Calculated properties

Formula, Symmetry, Case, Functional, Energy relative to the unstrained cell [meV/atom], "Mean in-plane stress, positive in tension [GPa]"
Al4As2CdP2S, "Pm, monoclinic", biaxially strained by -1.5% in the (001) plane, r2SCAN meta-GGA, 5.472, -2.623